DFT results

Within DD-r2SCANH with spin-orbit coupling, AgPbSF [P4bm] is found to have a DD-r²SCANH E_g(min. direct) − E_g(fundamental) of 0.08 eV.
SrP2O6 [Pc] was studied in DD-r2SCANH with spin-orbit coupling, where its DD-r²SCANH E_g(min. direct) − E_g(fundamental) equals 0.00 eV.
monoclinic Sr2Sb2O2S3 [C2, #5] was studied in DD-r2SCANH with spin-orbit coupling, where its DD-r²SCANH E_g(min. direct) − E_g(fundamental) equals 0.06 eV.
orthorhombic lithium metatitanate [Immm, #71] was studied in DD-r2SCANH, where its DD-r²SCANH E_g(min. direct) − E_g(fundamental) equals 0.26 eV.
tetragonal Sr2SiC4N8 [I-4, #82] was studied in DD-r2SCANH with spin-orbit coupling, where its DD-r²SCANH E_g(min. direct) − E_g(fundamental) equals 0.02 eV.
Ca3As4 [Fdd2] was studied in DD-r2SCANH with spin-orbit coupling, where its DD-r²SCANH E_g(min. direct) − E_g(fundamental) equals 0.29 eV.
Within DD-r2SCANH, tetragonal AlNaS2 [I-42d, #122] is found to have a DD-r²SCANH E_g(min. direct) − E_g(fundamental) of 0.00 eV.
rhombohedral Sn2Cs2O3 [R-3m, #166] was studied in DD-r2SCANH with spin-orbit coupling, where its DD-r²SCANH E_g(min. direct) − E_g(fundamental) equals 0.00 eV.
cubic Sr3CsGeCl3 [Pm-3m, #221] was studied in DD-r2SCANH with spin-orbit coupling, where its DD-r²SCANH E_g(min. direct) − E_g(fundamental) equals 0.00 eV.
MgZr(PO4)2·4H2O [P-1] was studied in DD-r2SCANH with spin-orbit coupling, where its DD-r²SCANH E_g(min. direct) − E_g(fundamental) equals 0.01 eV.
monoclinic Y2CaSe4 [P2/m, #10] was studied in DD-r2SCANH with spin-orbit coupling, where its DD-r²SCANH E_g(min. direct) − E_g(fundamental) equals 0.00 eV.
Within DD-r2SCANH with spin-orbit coupling, monoclinic ScAsO4·H2O [C2/c, #15] is found to have a DD-r²SCANH E_g(min. direct) − E_g(fundamental) of 0.00 eV.
Within DD-r2SCANH with spin-orbit coupling, RbKSiF6 [P4/nmm] is found to have a DD-r²SCANH E_g(min. direct) − E_g(fundamental) of 0.00 eV.
cubic perovskite CsHgF3 [Pm-3m] was studied in DD-r2SCANH with spin-orbit coupling, where its DD-r²SCANH E_g(min. direct) − E_g(fundamental) equals 2.71 eV.
tetragonal potassium aluminum tetrafluoride [P4/mbm, #127] was studied in DD-r2SCANH, where its DD-r²SCANH E_g(min. direct) − E_g(fundamental) equals 0.04 eV.
orthorhombic PdBa2H6 [Cmce, #64] was studied in DD-r2SCANH with spin-orbit coupling, where its DD-r²SCANH E_g(min. direct) − E_g(fundamental) equals 0.05 eV.